ordered Hf0.75Zr0.25O2 (space group P-1, no. 2), hafnium self-interstitial / r²SCAN with HSE06 band edges / unpaired electrons (charge -2): 0.00
β-silver vanadium trioxide (space group Cm, no. 8), substitutional silicon on the vanadium site, site 2a: 0.87 0 0.3 / r²SCAN with HSE06 band edges / unpaired electrons (charge +1): 0.00 / unpaired electrons (charge 0): 1 / unpaired electrons (charge -1): 0.00
BaAg2MgV2O8 (space group P-3), interstitial H / r²SCAN with HSE06 band edges / unpaired electrons (charge +1): 0.00 / unpaired electrons (charge 0): 1 / unpaired electrons (charge -1): 0.00
Ba2CaTe3 (space group P-3m1, no. 164), tellurium self-interstitial / r²SCAN+rVV10 with HSE06 band edges / unpaired electrons (charge +2): 0.00 / unpaired electrons (charge +1): 1 / unpaired electrons (charge 0): 0.00
titanite-type CaGe2O5 (space group C2/c, no. 15), substitutional antimony on the germanium site, site 4a: 0 0 0 / r²SCAN with HSE06 band edges / unpaired electrons (charge +1): 0.00 / unpaired electrons (charge 0): 1 / unpaired electrons (charge -1): 0.00
Be2SnGeAs4 (space group I-4), O on As's site / r²SCAN with HSE06 band edges / unpaired electrons (charge +1): 0.00 / unpaired electrons (charge 0): 1 / unpaired electrons (charge -1): 0.00 / unpaired electrons (charge -2): 1
As4Be2GeSi (space group I-4, no. 82), substitutional iron on the germanium site / r²SCAN with HSE06 band edges / unpaired electrons (charge 0): 4 / unpaired electrons (charge -1): 5
In2Se2Te (space group I41md, no. 109), substitutional nitrogen on the selenium site / r²SCAN+rVV10 with HSE06 band edges / unpaired electrons (charge 0): 1 / unpaired electrons (charge -1): 0.00
dithorium oxide phosphate (Th2O(PO4)2) (space group Cmce, no. 64), lithium in an interstitial position / r²SCAN with HSE06 band edges (remark: further charges may be stable) / unpaired electrons (charge +1): 0.00 / unpaired electrons (charge 0): 1
columbite-type tin(IV) oxide, substitutional nitrogen on the oxygen site / r²SCAN with HSE06 band edges / unpaired electrons (charge +3): 2 / unpaired electrons (charge +2): 1 / unpaired electrons (charge +1): 0.00 / unpaired electrons (charge 0): 1 / unpaired electrons (charge -1): 0.00
scandium orthovanadate (ScVO4) (space group Cmcm, no. 63), substitutional zirconium on the scandium site / r²SCAN with HSE06 band edges (remark: further charges may be stable) / unpaired electrons (charge +1): 0.00 / unpaired electrons (charge 0): 1
As6O24SrZr4 (space group R-3, no. 148), substitutional silicon on the arsenic site / r²SCAN with HSE06 band edges (remark: further charges may be stable) / unpaired electrons (charge 0): 1 / unpaired electrons (charge -1): 0.00
RbSb2 (space group C2/m, no. 12), substitutional germanium on the antimony site, Wyck. 4i, x/a = 0.1, y/b = 0, z/c = 0.61 / r²SCAN+rVV10 with HSE06 band edges / unpaired electrons (charge 0): 1 / unpaired electrons (charge -1): 0.00
K2S2SeTh (space group C2/m, no. 12), vacancy on the sulfur sublattice / r²SCAN+rVV10 with HSE06 band edges (remark: further charges may be stable) / unpaired electrons (charge +2): 0.00 / unpaired electrons (charge +1): 1 / unpaired electrons (charge 0): 0.00
BaCuScS3 (space group Cmcm), Eu on Cu's site / r²SCAN with HSE06 band edges (remark: further charges may be stable) / unpaired electrons (charge +1): 7
N3WY (space group P21/m, no. 11), antisite tungsten on the yttrium sublattice / r²SCAN with HSE06 band edges / unpaired electrons (charge +3): 0.00 / unpaired electrons (charge +2): 1 / unpaired electrons (charge 0): 1
AgIn3P2Se2 (space group P-4m2, no. 115), substitutional nickel on the indium site, 1d site at (0, 0, 0.5) / r²SCAN+rVV10 with HSE06 band edges (remark: further charges may be stable) / unpaired electrons (charge -1): 2
Ag3NbS4 (space group P-43m, no. 215), substitutional strontium on the silver site / r²SCAN+rVV10 with HSE06 band edges (remark: further charges may be stable) / unpaired electrons (charge +1): 0.00 / unpaired electrons (charge 0): 1
B5Bi3O12 (space group Pnma, no. 62), vacancy on the boron sublattice, 8d site (0.13, 0.6, 0.23) / r²SCAN+rVV10 with HSE06 band edges / unpaired electrons (charge +1): 0.00 / unpaired electrons (charge 0): 1 / unpaired electrons (charge -1): 0.00 / unpaired electrons (charge -3): 0.00
O5PdSr2Zn (space group Cmc21, no. 36), substitutional lanthanum on the strontium site, site 4a: 0 0.13 0.37 / r²SCAN with HSE06 band edges (remark: further charges may be stable) / unpaired electrons (charge +1): 0.00 / unpaired electrons (charge 0): 1
antifluorite magnesium methanide, substitutional copper on the magnesium site / r²SCAN with HSE06 band edges (remark: further charges may be stable) / unpaired electrons (charge 0): 1 / unpaired electrons (charge -1): 0.00
O4WZn2 (space group C2/c, no. 15), substitutional chlorine on the oxygen site, at (0.15, 0.29, 0.68), Wyckoff 8f / r²SCAN with HSE06 band edges (remark: further charges may be stable) / unpaired electrons (charge +1): 0.00 / unpaired electrons (charge 0): 1 / unpaired electrons (charge -1): 0.00